Calculated properties

We ran B3LYP-D4/C-PCM with 12 explicit outer waters on GeCl(H2O)2⁺ (aq) (trigonal pyramid, spin singlet) and found that its Ge–Cl bond length (avg.) is 2.305 Å, its average germanium–water bond length is 2.013 Å, its total number of HBs donated to the outer solvating waters is 4 and its number of hydrogen bonds accepted from outer-sphere water molecules is 1.
We ran B3LYP-D4/C-PCM with 12 explicit outer waters on aqueous [GeCl4(H2O)] (trigonal bipyramidal, singlet) (remark: a species often fell apart among outer waters) and found that its Ge–Cl bond length (avg.) is 2.220 Å, its average germanium–water bond length is 1.984 Å, its total number of HBs donated to the outer solvating waters is 2 and its number of hydrogen bonds accepted from outer-sphere water molecules is 1.
We ran B3LYP-D4/C-PCM with 12 explicit outer waters on [GeCl2(OH)2(H2O)] in water (singlet trigonal-bipyramidal complex) and found that its Ge–Cl bond length (avg.) is 2.256 Å, its mean bond length ⟨Ge–OH⟩ is 1.788 Å, its average germanium–water bond length is 2.000 Å, its total number of HBs donated to the outer solvating waters is 4 and its number of hydrogen bonds accepted from outer-sphere water molecules is 3.